Relaxed structures from a DFT study of interstitial H at the perfect screw dislocation in GaAs (F-43m)

They can include metastable forms and reference structures, such as a clean host or a free molecule. Learned potentials proposed many of the starting structures, and made any amorphous part.

The defect in the dipole's cell (As288Ga288H, charge +1), relaxed in r2SCAN:
577
Lattice="21.2493 -19.6576 2.0034 20.655 19.6576 -2.0062 0 0 16.0337" pbc="T T T"
Ga 30.111 10.234 -0.982
As 27.782 9.461 -0.766
Ga 13.84 6.888 -0.68
As 13.845 9.342 -0.746
As 25.464 6.195 -0.584
Ga 16.157 10.178 -0.592
Ga 23.123 10.265 -0.575
Ga 25.431 13.56 -0.597
As 18.509 6.126 -0.51
Ga 20.817 6.97 -0.5
As 20.81 9.424 -0.532
As 16.157 12.634 -0.547
As 23.116 12.72 -0.506
Ga 18.465 13.478 -0.463
Ga 18.534 3.674 -0.373
As 18.441 15.932 -0.309
Ga 20.741 16.788 -0.286
Ga 40.724 0.405 0.03
As 20.658 19.237 -0.022
Ga 33.768 0.329 0.123
Ga 5.79 0.481 0.113
As 25.699 -3.643 0.38
Ga 14.122 -2.955 0.377
As 5.689 2.921 0.386
Ga 36.005 3.63 0.44
Ga 28.014 -2.812 0.462
As 31.589 -0.687 0.461
As 33.692 2.773 0.608
Ga 8.005 3.691 0.62
As 11.854 -3.883 0.69
As 8.011 6.157 0.734
As 30.425 -6.952 0.849
Ga 11.814 -6.297 0.768
Ga 31.306 6.946 0.883
As 10.342 9.39 0.987
As 31.295 9.403 0.969
As 9.463 -6.97 1.115
Ga 10.332 6.93 1.064
Ga 32.758 -6.225 1.242
Ga 28.909 3.775 1.213
As 28.962 6.21 1.179
Ga 12.68 10.136 1.232
As 32.758 -3.777 1.34
As 12.726 2.782 1.326
Ga 26.614 10.284 1.277
As 15.018 6.087 1.37
Ga 24.293 7.006 1.431
As 17.326 9.378 1.428
As 24.295 9.459 1.412
As 26.617 12.743 1.358
Ga 7.041 -2.769 1.528
As 26.627 2.935 1.542
Ga 15.029 3.631 1.513
As 21.985 6.162 1.512
Ga 17.33 6.923 1.471
Ga 19.636 10.22 1.475
As 19.628 12.673 1.534
Ga 14.997 13.432 1.457
Ga 21.936 13.517 1.525
As 4.74 -3.64 1.587
Ga 35.054 -2.937 1.644
Ga 22 3.71 1.642
As 10.711 -0.57 1.657
As 19.703 2.854 1.667
As 21.901 15.969 1.689
Ga 26.634 0.499 1.843
Ga 12.945 0.368 1.912
As 17.495 -0.452 2.013
As 35.02 -0.483 2.038
As 24.376 -0.391 1.958
Ga 2.282 0.439 2.007
Ga 19.783 0.407 1.951
As 6.957 -0.335 2.097
Ga 37.303 0.376 2.075
As 20.009 -16.803 2.297
Ga 22.314 -15.952 2.31
As 22.201 -3.685 2.283
Ga 17.568 -2.903 2.267
Ga 24.502 -2.836 2.321
As 22.288 -13.498 2.444
As 19.929 -6.983 2.438
Ga 22.239 -6.141 2.443
As 15.269 -3.752 2.398
As 37.19 2.822 2.396
Ga 4.537 3.729 2.408
Ga 17.64 -12.733 2.492
Ga 24.6 -12.663 2.517
As 17.628 -10.277 2.54
As 24.598 -10.203 2.547
Ga 19.942 -9.439 2.49
Ga 15.282 -6.205 2.534
As 15.322 -13.569 2.59
As 26.918 -6.906 2.606
As 29.269 -3.631 2.613
Ga 10.612 -2.915 2.609
Ga 26.912 -9.365 2.68
As 9.176 3.009 2.722
Ga 32.536 3.638 2.716
Ga 12.971 -9.478 2.752
As 12.971 -7.029 2.768
Ga 29.253 -6.11 2.79
As 32.48 6.098 2.826
Ga 30.116 10.245 3.025
Ga 9.074 0.605 3.068
As 11.525 6.1 3.137
As 33.946 -7.081 3.241
Ga 8.29 -6.099 3.183
As 30.154 2.989 3.164
Ga 11.524 3.635 3.228
Ga 27.78 7.003 3.23
As 27.787 9.458 3.244
Ga 31.582 -2.982 3.347
Ga 13.847 6.896 3.341
As 13.846 9.35 3.281
As 8.315 -3.63 3.361
As 25.463 6.196 3.426
Ga 16.159 10.179 3.422
Ga 23.117 10.258 3.435
Ga 25.425 13.551 3.404
As 18.5 6.115 3.5
Ga 20.809 6.963 3.51
As 20.805 9.417 3.478
As 16.157 12.634 3.471
As 23.112 12.712 3.502
As 36.245 -3.771 3.614
As 16.213 2.812 3.579
Ga 18.522 3.66 3.638
Ga 25.458 3.75 3.554
Ga 18.465 13.479 3.552
Ga 38.541 -2.909 3.726
Ga 3.546 -2.832 3.652
Ga 29.91 0.673 3.692
As 23.166 2.893 3.663
As 18.44 15.933 3.712
Ga 20.738 16.791 3.733
As 27.787 -0.402 3.908
Ga 23.219 0.446 3.927
As 38.506 -0.459 4.009
As 3.386 -0.394 3.995
As 20.949 -0.424 3.972
Ga 16.259 0.374 3.958
Ga 40.784 0.405 4.032
As 20.661 19.239 4.02
As 13.934 -0.483 4.063
Ga 5.653 0.438 4.076
Ga 33.963 0.39 4.119
As 23.483 -16.77 4.29
Ga 18.842 -15.988 4.336
As 18.734 -3.727 4.286
Ga 21.03 -2.873 4.254
Ga 18.763 -6.181 4.436
As 25.686 -3.652 4.393
Ga 14.078 -2.927 4.384
As 5.711 2.906 4.396
As 18.812 -13.534 4.475
As 25.764 -13.475 4.528
Ga 21.124 -12.694 4.458
As 21.11 -10.238 4.497
Ga 23.424 -9.403 4.534
As 16.454 -7.021 4.524
As 23.411 -6.945 4.474
Ga 28.007 -2.857 4.492
As 31.758 -0.648 4.452
Ga 36.013 3.643 4.459
Ga 14.156 -12.76 4.639
Ga 16.462 -9.475 4.561
Ga 25.727 -6.115 4.566
As 33.699 2.798 4.644
Ga 28.078 -12.659 4.699
As 14.148 -10.31 4.708
As 28.08 -10.206 4.707
As 11.745 -3.664 4.675
Ga 7.999 3.83 4.681
Ga 11.761 -6.148 4.768
As 7.99 6.251 4.758
Ga 30.409 -9.438 4.939
As 30.421 -6.982 4.858
Ga 31.294 6.942 4.892
As 10.344 9.402 4.998
As 31.291 9.4 4.974
As 9.453 -6.95 5.129
Ga 10.336 6.946 5.071
Ga 32.775 -6.323 5.219
As 28.962 6.175 5.194
As 32.82 -3.903 5.299
Ga 28.923 3.725 5.294
Ga 12.675 10.157 5.258
Ga 26.604 10.287 5.277
As 12.719 2.733 5.367
As 15.012 6.071 5.388
Ga 24.289 7.001 5.443
As 17.324 9.374 5.441
As 24.291 9.453 5.42
As 26.603 12.738 5.366
Ga 7.059 -2.81 5.503
Ga 15.026 3.607 5.536
As 21.982 6.16 5.52
Ga 17.326 6.915 5.484
Ga 19.636 10.218 5.486
As 19.631 12.675 5.547
Ga 14.991 13.437 5.472
Ga 21.941 13.522 5.534
As 4.745 -3.654 5.588
Ga 35.089 -2.966 5.626
As 26.62 2.917 5.554
Ga 9.036 0.555 5.676
As 19.702 2.852 5.673
Ga 22 3.708 5.653
As 21.911 15.976 5.699
Ga 19.774 0.404 5.928
Ga 26.619 0.477 5.875
As 17.495 -0.461 5.959
As 35.155 -0.513 6.004
As 6.828 -0.389 6.029
As 24.354 -0.396 5.966
Ga 12.848 0.328 6.127
Ga 2.294 0.44 6.063
Ga 37.399 0.378 6.057
As 20.018 -16.805 6.304
Ga 22.319 -15.957 6.315
As 22.194 -3.689 6.296
Ga 17.559 -2.909 6.262
Ga 24.492 -2.838 6.336
As 15.261 -3.761 6.379
As 37.205 2.814 6.398
Ga 4.536 3.729 6.391
As 22.293 -13.503 6.452
Ga 17.641 -12.728 6.503
Ga 24.603 -12.666 6.527
Ga 19.941 -9.438 6.502
As 19.926 -6.983 6.452
Ga 15.279 -6.214 6.529
Ga 22.235 -6.145 6.455
As 15.326 -13.561 6.61
As 17.627 -10.274 6.554
As 24.591 -10.212 6.554
As 26.9 -6.94 6.611
As 29.234 -3.689 6.611
Ga 12.965 -9.48 6.727
Ga 26.91 -9.398 6.683
As 12.961 -7.027 6.715
As 9.171 2.869 6.655
Ga 29.225 -6.15 6.792
Ga 10.61 -3.016 6.822
Ga 32.441 3.645 6.763
As 32.466 6.107 6.838
As 31.676 -0.634 6.989
Ga 30.109 10.237 7.032
As 10.695 -0.592 7.08
As 11.509 6.101 7.142
Ga 8.27 -6.108 7.202
Ga 31.575 -3.068 7.189
As 30.112 2.885 7.241
Ga 11.48 3.638 7.205
Ga 27.765 7.024 7.219
As 27.777 9.468 7.239
As 33.931 -7.055 7.278
Ga 13.837 6.894 7.35
As 13.839 9.353 7.295
As 8.273 -3.652 7.4
As 25.461 6.185 7.432
Ga 16.155 10.18 7.433
Ga 23.123 10.266 7.442
Ga 25.432 13.56 7.417
As 18.51 6.124 7.509
Ga 20.817 6.969 7.52
As 20.812 9.422 7.487
As 16.15 12.636 7.484
As 23.117 12.72 7.512
As 36.229 -3.766 7.637
As 16.239 2.814 7.595
Ga 18.534 3.672 7.647
Ga 25.468 3.734 7.577
Ga 18.459 13.479 7.562
Ga 38.525 -2.91 7.742
Ga 3.559 -2.823 7.657
As 23.165 2.89 7.674
As 18.43 15.933 7.724
Ga 20.732 16.787 7.74
As 27.731 -0.417 7.895
Ga 33.828 0.323 7.924
Ga 23.19 0.442 7.934
As 14.185 -0.506 8.049
As 3.485 -0.381 8.022
As 20.908 -0.421 7.982
Ga 16.425 0.379 7.961
As 20.645 19.235 8.021
As 38.47 -0.462 8.05
Ga 40.747 0.403 8.06
Ga 5.789 0.483 8.137
Ga 29.914 0.583 8.193
As 23.481 -16.767 8.304
Ga 18.851 -15.986 8.344
As 18.718 -3.722 8.293
Ga 21.016 -2.87 8.262
Ga 18.753 -6.177 8.445
As 25.677 -3.67 8.397
Ga 14.122 -2.955 8.393
As 5.691 2.923 8.406
Ga 35.987 3.615 8.449
As 18.815 -13.535 8.481
As 25.768 -13.474 8.541
Ga 21.126 -12.696 8.464
As 21.11 -10.243 8.505
Ga 23.422 -9.408 8.544
As 16.441 -7.014 8.535
As 23.406 -6.954 8.483
Ga 27.981 -2.832 8.472
Ga 14.139 -12.742 8.649
Ga 16.452 -9.469 8.571
Ga 25.719 -6.125 8.572
As 33.671 2.741 8.61
Ga 8.006 3.695 8.64
Ga 28.075 -12.638 8.745
As 14.129 -10.281 8.715
As 28.078 -10.19 8.734
As 11.854 -3.882 8.705
Ga 11.814 -6.296 8.784
As 8.013 6.162 8.754
As 30.41 -6.967 8.867
Ga 31.29 6.967 8.902
Ga 30.412 -9.428 8.953
As 10.338 9.402 9.01
As 31.296 9.42 8.986
As 9.462 -6.968 9.129
Ga 10.333 6.939 9.085
Ga 32.732 -6.208 9.223
Ga 28.946 3.845 9.239
As 28.942 6.264 9.192
As 32.738 -3.746 9.287
As 12.727 2.783 9.345
Ga 12.661 10.194 9.256
Ga 26.613 10.291 9.287
As 15.02 6.088 9.392
Ga 24.295 7.007 9.445
As 17.327 9.38 9.449
As 24.297 9.46 9.427
As 26.619 12.747 9.371
Ga 7.042 -2.768 9.545
Ga 15.03 3.631 9.533
As 21.987 6.161 9.529
Ga 17.332 6.924 9.491
Ga 19.638 10.22 9.494
Ga 14.974 13.457 9.475
Ga 21.936 13.517 9.543
As 4.742 -3.64 9.604
Ga 35.046 -2.932 9.631
As 26.664 2.905 9.555
As 19.628 12.674 9.554
As 10.713 -0.568 9.673
As 19.703 2.852 9.686
Ga 22 3.708 9.662
As 21.9 15.968 9.709
Ga 12.946 0.369 9.929
Ga 26.595 0.433 9.867
As 17.492 -0.454 10.034
As 34.923 -0.484 9.973
As 24.328 -0.396 9.975
Ga 2.273 0.438 10.039
Ga 19.777 0.406 9.977
Ga 37.239 0.371 10.049
As 6.96 -0.334 10.116
As 20.016 -16.805 10.316
Ga 22.318 -15.952 10.329
As 22.192 -3.693 10.299
Ga 17.568 -2.904 10.287
Ga 24.488 -2.835 10.336
As 15.269 -3.751 10.416
As 37.176 2.816 10.403
Ga 4.537 3.731 10.428
As 22.289 -13.499 10.462
Ga 17.634 -12.74 10.507
Ga 24.6 -12.665 10.536
Ga 19.938 -9.444 10.508
As 19.924 -6.988 10.456
Ga 22.233 -6.146 10.462
As 15.315 -13.58 10.603
As 17.624 -10.283 10.557
As 24.593 -10.207 10.564
As 26.903 -6.917 10.622
Ga 15.283 -6.203 10.552
As 29.239 -3.654 10.606
Ga 10.614 -2.913 10.625
Ga 26.906 -9.371 10.698
Ga 29.974 0.65 10.694
As 9.177 3.011 10.74
Ga 32.483 3.659 10.725
Ga 12.972 -9.471 10.769
As 12.972 -7.024 10.785
Ga 29.228 -6.117 10.801
As 32.485 6.117 10.832
Ga 30.117 10.256 11.043
Ga 9.078 0.606 11.085
Ga 8.292 -6.097 11.199
As 30.134 3.022 11.184
Ga 11.525 3.639 11.246
As 11.526 6.106 11.155
Ga 27.77 7.041 11.241
As 33.902 -7.001 11.273
Ga 31.555 -2.996 11.267
As 13.839 9.372 11.289
As 27.783 9.486 11.262
As 8.318 -3.629 11.377
As 25.465 6.198 11.437
Ga 13.844 6.912 11.353
Ga 16.155 10.193 11.436
Ga 25.429 13.548 11.422
Ga 25.472 3.745 11.531
As 18.504 6.115 11.516
Ga 20.813 6.962 11.526
As 20.809 9.416 11.494
Ga 23.121 10.258 11.45
As 16.147 12.65 11.483
As 23.115 12.711 11.517
As 36.197 -3.744 11.639
As 16.216 2.81 11.596
Ga 18.457 13.487 11.565
Ga 38.502 -2.9 11.747
Ga 3.546 -2.835 11.67
As 23.175 2.895 11.679
Ga 18.523 3.66 11.656
As 18.424 15.942 11.724
Ga 20.726 16.792 11.746
As 27.926 -0.317 11.843
As 31.667 -0.618 11.851
As 38.403 -0.451 12.032
As 3.388 -0.396 12.016
As 20.948 -0.422 11.998
Ga 16.26 0.372 11.979
Ga 23.216 0.447 11.952
As 20.636 19.24 12.026
As 13.934 -0.482 12.082
Ga 5.655 0.439 12.095
Ga 33.882 0.361 12.107
Ga 40.712 0.4 12.056
As 23.482 -16.77 12.311
Ga 18.833 -15.994 12.348
As 18.736 -3.726 12.305
Ga 21.033 -2.871 12.273
As 25.7 -3.632 12.398
Ga 14.08 -2.925 12.402
Ga 28.001 -2.752 12.448
As 5.712 2.907 12.414
As 18.807 -13.539 12.49
As 25.766 -13.472 12.547
Ga 21.121 -12.695 12.475
As 21.11 -10.238 12.514
As 16.457 -7.019 12.542
As 23.417 -6.938 12.491
Ga 18.765 -6.179 12.454
Ga 36 3.639 12.468
Ga 14.156 -12.751 12.65
Ga 16.465 -9.471 12.577
Ga 23.425 -9.398 12.552
Ga 25.733 -6.096 12.583
As 33.687 2.789 12.62
Ga 28.08 -12.651 12.719
As 14.152 -10.303 12.723
As 28.082 -10.196 12.726
As 11.746 -3.659 12.692
Ga 8 3.832 12.698
Ga 11.763 -6.142 12.785
As 7.992 6.255 12.775
As 30.412 -6.952 12.875
Ga 31.299 6.953 12.899
Ga 30.409 -9.414 12.96
As 10.343 9.414 13.013
As 31.296 9.409 12.99
As 9.455 -6.942 13.147
Ga 10.337 6.955 13.087
Ga 28.916 3.779 13.218
As 28.958 6.217 13.198
Ga 32.733 -6.193 13.264
H 31.148 -0.687 13.273
Ga 12.67 10.185 13.264
Ga 26.606 10.288 13.304
As 32.716 -3.739 13.367
As 12.719 2.733 13.382
As 15.014 6.071 13.394
As 24.293 9.454 13.438
As 26.604 12.739 13.389
Ga 7.062 -2.811 13.518
Ga 15.026 3.607 13.548
As 21.985 6.161 13.537
Ga 17.326 6.918 13.496
Ga 24.293 7.001 13.452
As 17.325 9.376 13.45
Ga 19.638 10.22 13.498
Ga 14.983 13.456 13.486
Ga 21.943 13.521 13.547
As 4.749 -3.657 13.604
As 26.632 2.945 13.552
As 19.631 12.676 13.555
Ga 35.029 -2.933 13.658
Ga 9.04 0.554 13.69
As 19.706 2.853 13.69
Ga 22.003 3.71 13.661
As 21.912 15.976 13.707
Ga 26.695 0.505 13.794
As 17.499 -0.46 13.981
As 6.833 -0.391 14.044
As 24.415 -0.377 13.966
Ga 19.779 0.405 13.953
As 34.968 -0.494 14.087
Ga 12.847 0.328 14.145
Ga 2.277 0.439 14.073
Ga 37.26 0.367 14.099
As 20.003 -16.807 14.32
Ga 22.31 -15.96 14.332
As 22.21 -3.679 14.313
Ga 17.562 -2.906 14.281
Ga 24.511 -2.82 14.342
As 15.264 -3.758 14.397
As 37.183 2.814 14.415
Ga 4.533 3.728 14.407
As 22.291 -13.503 14.468
Ga 17.639 -12.73 14.518
Ga 24.603 -12.661 14.544
Ga 19.944 -9.435 14.519
As 19.933 -6.978 14.47
Ga 15.282 -6.21 14.546
Ga 22.244 -6.136 14.472
As 15.323 -13.563 14.62
As 17.63 -10.274 14.57
As 24.597 -10.203 14.571
As 26.916 -6.915 14.628
As 29.245 -3.619 14.609
Ga 12.969 -9.473 14.742
Ga 26.916 -9.379 14.701
As 12.964 -7.022 14.732
As 9.171 2.867 14.671
Ga 32.518 3.653 14.74
Ga 29.239 -6.093 14.811
Ga 10.61 -3.016 14.84
As 32.481 6.113 14.843
As 10.694 -0.591 15.099
Ga 8.27 -6.107 15.222
As 30.138 3.006 15.174
Ga 11.48 3.637 15.219
As 11.51 6.099 15.155
Ga 27.776 7.015 15.242
As 33.92 -7.019 15.284
As 8.273 -3.652 15.418
Ga 31.522 -2.885 15.355
Ga 29.918 0.672 15.632
As 16.239 2.815 15.609
Ga 25.459 3.748 15.56
As 36.209 -3.747 15.651
Ga 3.561 -2.825 15.669
As 23.167 2.893 15.687
Ga 38.511 -2.903 15.757
As 27.775 -0.371 15.905
Ga 23.233 0.445 15.937
As 3.486 -0.382 16.025
As 20.939 -0.414 15.998
Ga 16.423 0.38 15.977
As 14.184 -0.506 16.067
As 38.438 -0.455 16.054
As 23.475 -16.768 16.32
As 18.727 -3.716 16.31
Ga 21.027 -2.863 16.276
Ga 18.836 -15.992 16.36
As 18.811 -13.538 16.498
Ga 21.123 -12.696 16.48
As 21.114 -10.239 16.521
As 23.419 -6.941 16.5
Ga 18.758 -6.171 16.461
As 25.767 -13.473 16.557
Ga 16.457 -9.464 16.587
Ga 23.428 -9.4 16.56
As 16.446 -7.009 16.551
Ga 25.735 -6.106 16.589
Ga 14.152 -12.734 16.662
As 14.134 -10.275 16.73
As 28.081 -10.185 16.749
Ga 28.075 -12.635 16.761
Ga 30.412 -9.417 16.969
